Calculated properties

Within MACE-MPA-0 (machine-learned potential), Al6P5As in P3m1, no. 156 is found to have an E_form of -0.61 eV/atom.